double perovskite Sr<sub>2</sub>AlTaO<sub>6</sub> (Fm-3m, No. 225) was studied in DFT-LDA, where its hole effective mass m<sub>h</sub>* harmonically averaged over directions equals 1.106 m_e. NiAs-type MgTe (under uniaxial strain of -0.5% in the [1-100] direction) was studied in DFT-LDA, where its hole effective mass m<sub>h</sub>* harmonically averaged over directions equals 0.282 m_e, its ΔE vs. the undeformed cell equals 0.135 meV per atom and its uniaxial stress σ (positive in tension) equals -0.311 GPa. CuCd<sub>2</sub>AlTe<sub>4</sub> (I-42m, No. 121) was studied in DFT-LDA, where its hole effective mass m<sub>h</sub>* harmonically averaged over directions equals 0.161 m_e. Within r2SCAN+D3(BJ), C<sub>2</sub>H<sub>9</sub>N<sub>4</sub>O<sub>4</sub>Bi (Cc, No. 9) is found to have a hole effective mass m<sub>h</sub>* harmonically averaged over directions of 3.143 m_e. CBr<sub>4</sub>N<sub>2</sub>S<sub>3</sub> (Pna2<sub>1</sub>, No. 33) (pressurized to 2 GPa) was studied in r2SCAN+D4, where its hole effective mass m<sub>h</sub>* harmonically averaged over directions equals 2.317 m_e. 1:2 ordered perovskite Ba<sub>3</sub>NiNb<sub>2</sub>O<sub>9</sub> (under uniaxial strain of -1.5% in the [11-20] direction) was studied in DFT (PBEsol) (remark: doubtful), where its hole effective mass m<sub>h</sub>* harmonically averaged over directions equals 3.173 m_e. Ga<sub>4</sub>TeSe<sub>3</sub> (R3m, No. 160) was studied in r2SCAN+D3(BJ), where its hole effective mass m<sub>h</sub>* harmonically averaged over directions equals 0.308 m_e and its total-energy difference E − E(ordered Pm) equals -4.838 meV per atom. BeO (P4<sub>2</sub>/mnm, No. 136) (under uniaxial strain of -3% in the [100] direction) was studied in DFT (PBEsol) (remark: doubtful: two programs disagree under PBEsol), where its hole effective mass m<sub>h</sub>* harmonically averaged over directions equals 1.469 m_e. Within r2SCAN+D3(BJ), C<sub>10</sub>F<sub>4</sub>N<sub>4</sub>S<sub>4</sub> (P2<sub>1</sub>/c, No. 14) (lattice fixed to that of C<sub>10</sub>H<sub>4</sub>N<sub>4</sub>S<sub>4</sub>) (remark: doubtful) is found to have a hole effective mass m<sub>h</sub>* harmonically averaged over directions of 2.757 m_e. Within rVV10, C<sub>16</sub>H<sub>11</sub>IO (P1, No. 1) (pressurized to 1 GPa) is found to have a hole effective mass m<sub>h</sub>* harmonically averaged over directions of 1.716 m_e. Y2SSe2 (C2/m) was studied in rSCAN, where its hole effective mass m<sub>h</sub>* harmonically averaged over directions equals 0.503 m_e. Within DFT (r2SCAN), Pb<sub>5</sub>HgS<sub>4</sub>Se<sub>2</sub> (P-6m2, No. 187) (remark: doubtful: the gap is so narrow that the bands may be inverted) is found to have a hole effective mass m<sub>h</sub>* harmonically averaged over directions of 0.267 m_e. Within DFT (PBEsol), Rb2InGaAs2O (Cm) (at 3 GPa) (remark: doubtful) is found to have a hole effective mass m<sub>h</sub>* harmonically averaged over directions of 0.365 m_e. C<sub>4</sub>H<sub>3</sub>Cl<sub>2</sub>NS (P2<sub>1</sub>/c, No. 14) (pressurized to 6 GPa) was studied in r2SCAN+D3(BJ), where its hole effective mass m<sub>h</sub>* harmonically averaged over directions equals 1.591 m_e. Within optB88-vdW, C<sub>2</sub>I<sub>4</sub>O<sub>2</sub>Pt<sub>2</sub> (C2/c, No. 15) (-1.5% (001) biaxial strain) (remark: doubtful) is found to have a hole effective mass m<sub>h</sub>* harmonically averaged over directions of 2.177 m_e. As measured, ZnTe (phase not stated) has a hole mass of 0.6 m_e (directional geometric average mass). Within DFT (r2SCAN), ZnTe (Pnma, No. 62) is found to have a hole effective mass m<sub>h</sub>* harmonically averaged over directions of 0.342 m_e. C<sub>5</sub>FeO<sub>5</sub> (C2/c, No. 15) (pressurized to 8 GPa) was studied in optB86b-vdW (remark: doubtful), where its hole effective mass m<sub>h</sub>* harmonically averaged over directions equals 3.068 m_e. Rh4Sb4SeS3 (R3) was studied in DFT (PBEsol), where its hole effective mass m<sub>h</sub>* harmonically averaged over directions equals 0.380 m_e. Within r2SCAN+D3(BJ), C<sub>6</sub>Br<sub>6</sub> (P2<sub>1</sub>/c, No. 14) (-0.75% (100) biaxial strain) is found to have a hole effective mass m<sub>h</sub>* harmonically averaged over directions of 2.086 m_e, a ΔE vs. the undeformed cell of 0.196 meV per atom and a mean in-plane stress (negative in compression) of -0.172 GPa. GaAlSTeSe (P1, No. 1) ((100)-plane biaxial strain: -1.5%, cell clamped out of plane) was studied in DFT (PBEsol), where its hole effective mass m<sub>h</sub>* harmonically averaged over directions equals 0.462 m_e, its median of the energy distribution of optical transitions equals 4.778 eV, its ΔE vs. the undeformed cell equals 3.433 meV per atom and its mean in-plane stress (negative in compression) equals -1.296 GPa. BaBi<sub>2</sub>PdO<sub>5</sub> (P4/mbm, No. 127) was studied in DFT (r2SCAN), where its hole effective mass m<sub>h</sub>* harmonically averaged over directions equals 0.984 m_e and its median of the energy distribution of optical transitions equals 4.913 eV. Ga4Se3S (P63mc) (at 1.5 GPa) was studied in rev-vdW-DF2, where its hole effective mass m<sub>h</sub>* harmonically averaged over directions equals 0.217 m_e. Hg<sub>2</sub>Mg<sub>3</sub>Se<sub>4</sub>Te (Imm2, No. 44) was studied in DFT (PBEsol) (remark: doubtful), where its hole effective mass m<sub>h</sub>* harmonically averaged over directions equals 0.199 m_e. Hf2N2O (C2/m) (-2% biaxial strain in the (001) plane) was studied in DFT (r2SCAN), where its hole effective mass m<sub>h</sub>* harmonically averaged over directions equals 0.925 m_e, its ΔE vs. the undeformed cell equals 13.86 meV per atom and its mean in-plane stress (negative in compression) equals -9.466 GPa.